DFT results

| crystal | space group | case | functional | remark | electron band mass [mₑ] |
|---|---|---|---|---|---|
| ZrCl4 (zirconium(IV) chloride) | P2/c, monoclinic | uniaxial [010] strain of -1.5% | r²SCAN | doubtful | 3.10 |
| cubic sodium tetrathioantimonate | - | - | rSCAN | doubtful | 0.86 |
| NaAuC2N2 | R-3 | -1% biaxial strain in the (0001) plane | r²SCAN | - | 0.24 |
| MgN8Si2Sn2Zn3 | C2, monoclinic | uniaxial [100] strain of +2.4% | GGA-PBE | - | 0.19 |
| NaN3 (sodium azide) | C2/m, monoclinic | P = 1.5 GPa | PBEsol+D3(BJ) | - | 1.01 |
| O8SiZr3 | Immm, orthorhombic | in the Sn3SiO8 lattice | revPBE | - | 1.05 |
| MoSeTe | - | two-dimensional crystal | DFT-LDA | - | 0.58 |
| ZrSi4GeN8 | I-4 | +1.6% biaxial strain in the (001) plane, other dimensions held | r²SCAN | - | 0.45 |